monoclinic Hg$_{3}$Se$_{4}$Sn$_{3}$Te$_{2}$ (space group C2/m) by r2SCAN => V/N 27.0 Å3/atom
rhombohedral BiCuO$_{2}$ (space group R-3m) by GAM => average electron effective mass 0.46 mₑ
RhCoPtAl (space group Pmmm), spins up-up-down by vdW-DF2 (remark: doubtful: it relaxed to a cell whose proportions differ from the given one's by over 8%) => density of states within about 0.4 eV of the Fermi energy 1.099 states/eV per atom, spin polarization near the Fermi level -17.98 %, maximum atom-resolved spin moment 1.755 μ_B, E − E(parallel-spin start) -2.590 meV per Co atom
rhombohedral GaSbSeTe$_{2}$ (space group R3m), at 2 GPa by vdW-DF-C09 => density of states within about 0.2 eV of the Fermi energy 0.196 states/eV per atom
monoclinic Fe$_{7}$Ni$_{3}$ (space group C2/m) by EAM (force field) => bulk modulus 187 GPa
tetragonal Sb$_{2}$Se$_{2}$SnTe$_{2}$ (space group I-4m2) by r2SCAN => lattice parameter a 6.056 Å, c 11.52 Å, theoretical density 6.095 g/cc, nearest-neighbor distance averaged over all atoms 2.935 Å
cubic FeLa$_{2}$ScSe$_{6}$ (space group Fm-3m) by PBEsol (remark: doubtful) => maximum atom-resolved spin moment 0.896 μ_B
rhombohedral Au$_{6}$BiIn$_{5}$ (space group R32) by r2SCAN => V/N 22.9 Å3/atom
hexagonal MoN$_{2}$V (space group P-6m2) by r2SCAN+D3(BJ) => ΔE$_{f}$ -0.96 eV atom⁻¹
tetragonal Ag$_{2}$CoSc$_{3}$ (space group P4/mmm), biaxial ε$_{∥}$ = +2.25%, (001) plane by PBEsol => lattice parameter a 3.255 Å, c 10.19 Å, theoretical density 6.299 g/cc, nearest-neighbor distance averaged over all atoms 2.829 Å, shortest Co–neighbor distance in the first coordination shell 2.734 Å, distance from cobalt to the furthest atom in its first coordination sphere 2.734 Å
orthorhombic Ta$_{3}$Ti$_{2}$W$_{3}$ (space group Immm), [001] axis strained uniaxially by +1.6% by vdW-DF-cx => density of states within about 0.2 eV of the Fermi energy 1.066 states/eV per atom
tetragonal FeNi$_{6}$W (space group P4/mmm), at 2.5 GPa by PBEsol => total magnetic moment per atom 0.57 μ_B/atom